Calculated properties

TS2 of the H₂O₂-mediated Ge-O bond cleavage in water for the GeO₂ model cluster Ge(OGeH₃)(OH)₂-OGeH₃, with no O-O cleavage in H₂O₂ (3 further explicit waters, etchant at 1 mol/L, associative path; at this point: H transfer) was studied in B3LYP-D4/C-PCM, where its Ge(central)–O(leaving) bond length equals 1.916 Å and its modulus of the imaginary frequency ω_i equals 375 cm^-1.